Compound	Space group	System	Method	Result
antiperovskite La3AlC	-	biaxially strained by +3% in the (001) plane, cell otherwise fixed	PBEsol+SOC	density of states within about 0.2 eV of the Fermi energy 0.779 states/eV per atom
TiWO5	Amm2, orthorhombic	(100) in-plane biaxial strain of +0.75%	LDA	density of states within about 0.2 eV of the Fermi energy 0.090 states/eV per atom; elastic strain energy 2.352 meV per atom; mean biaxial stress (tension positive) 3.903 GPa